Within HLE17, rhombohedral bismuth telluride (R-3m, no. 166) is found to have a mean electron mass of 0.15 m_e. Experimentally, it has an electron mass of 0.58 m_e (tetradymite, density-of-states).
monoclinic CaK2I4 (C2/m, no. 12) (in the unit cell of CaTl2I4) was studied in WC (remark: doubtful), where its mean electron mass equals 0.70 m_e.